otherwise hydrogen-covered silicon (110) face, band of the Si-H stretch of SiH bonded to three Si (3 modes per cell) at the reacting site after the step AsH3(g) → AsH2* + H* (at two bonded surface atoms (bare Si and bare Si)), cell covering 1.3 square nanometres / GGA-PBEsol (remark: not checked against measurements; the product may have lower forms; rough, from few k-points) / in-plane infrared intensity Ix + Iy per cell: 150 km/mol
dehydrated a-SiO₂ with 1.4 free OH groups per nm² and strained, exposed Si atoms, band of the antisymmetric Hf-Cl stretch of Cl bonded to Hf (2 modes per cell) at the reacting site after the step O-H* + HfCl4 → O-HfCl3* + HCl, cell covering 1.5 square nanometres / rev-vdW-DF2 (remark: not checked against measurements; one small patch, and a learned potential made the glass; the product may have lower forms) / infrared intensity per cell for polarization perpendicular to the surface: 52 km/mol
α-Al₂O₃(0001) (hydroxylated, bridging OH: 15.3 nm⁻²), band of the C-C stretch of CH bonded to two C (mixed with the antisymmetric deformation of CH3 bonded to C; the lower in wavenumber of 2 such; one mode per cell) at the reacting site after the step O-H* + Hf(MeCp)2Me(OMe) → O-Hf(MeCp)2(OMe)* + CH4, cell covering 1.4 square nanometres / r2SCAN+rVV10 (remark: not checked against measurements; the product may have lower forms) / infrared intensity per cell for polarization perpendicular to the surface: 0.0 km/mol
Ge(100)-(2×1) surface made up of H–Ge–Ge–OH dimers with all OH groups on one side of the row, band of the Ge-H stretch of GeH bonded to three Ge (one mode per cell) at the reacting site before the step O-H* + MoO2Cl2 → O-MoO2Cl* + HCl, cell covering 1.3 square nanometres / rev-vdW-DF2 (remark: not checked against measurements) / infrared intensity per cell for polarization perpendicular to the surface: 18 km/mol
hydroxylated MgO(111), with 13.1 bridging OH per nm², band of the O-H stretch of weakly hydrogen-bonded OH bonded to three Mg (3 modes per cell) at the reacting site after the step O-H* + HfCl4 → O-HfCl3* + HCl, cell covering 0.9 square nanometres / rev-vdW-DF2 (remark: not checked against measurements; the product may have lower forms) / infrared intensity per cell for polarization perpendicular to the surface: 260 km/mol
β-Si₃N₄(0001) with 6.0 NH₂/nm² and 6.0 NH/nm², band of the C-H stretch of CH3 bonded to O (mixed with the antisymmetric C-H stretch of CH3 bonded to O; one mode per cell) at the reacting site after the step N-H* + Hf(OMe)4 → N-Hf(OMe)3* + MeOH, cell covering 1.5 square nanometres / GGA-PBEsol (remark: not checked against measurements; the product may have lower forms) / infrared intensity per cell for polarization perpendicular to the surface: 6.5 km/mol
hydroxylated bixbyite In2O3(111), with 3.4 bridging OH per nm², band of the symmetric Si-C stretch of CH3 bonded to Si (one mode per cell) at the reacting site after the step O-H* + SiMe3(NMe2) → O-SiMe3* + HNMe2, 1.8 nm² cell / r2SCAN+rVV10 (remark: not checked against measurements; noisy force constants; the product may have lower forms) / infrared intensity per cell for polarization perpendicular to the surface: 0.0 km/mol
(1̄11)-oriented monoclinic HfO₂ with a bare surface, band of the antisymmetric C-H stretch of CH3 bonded to N (the higher in wavenumber of 2 such; one mode per cell) at the reacting site after the step SiMe3(NMe2) → SiMe3* + NMe2*, cell covering 1.3 square nanometres / GGA-PBEsol (remark: not checked against measurements; the product may have lower forms) / infrared intensity per cell for polarization perpendicular to the surface: 1.5 km/mol